{"compound": "Pt2AlTaO8", "space_group": "Immm", "method": "a learned potential, quasi-harmonic to first order, on a structure that the potential relaxed and DFT didn't", "direction-averaged linear CTE at room temperature (MLIP) [ppm/°C]": 2.7, "mean αL (ML potential, 300–1000 K) [ppm/°C]": 4.1, "average Grüneisen parameter at room temperature from a machine-learning potential": 0.75, "αV KT (300 K, ML potential) [MPa/K]": 2.04, "lattice thermal expansion coefficient (1/a)(da/dT) at room temperature with an ML potential [ppm/°C]": 1.8, "coefficient of thermal expansion in the b direction at room temperature calculated with a machine learning interatomic potential [ppm/°C]": 2.5}